First-principles data

## InCo2AsP (Fmm2)
PBEsol results
crystallographic density Dx: 7.781 g cm⁻³
mean nearest-neighbour distance: 2.376 Å
unit cell dimension a: 5.449 Å
unit-cell edge length b: 5.946 Å
lattice constant c: 8.920 Å
⟨d⟩ from the In site to its 16 NNs: 3.048 Å